Computed values

Fe1 Ni5 (C2/m, monoclinic)
functional: r2SCAN meta-GGA
heat of formation: 0.0 eV/atom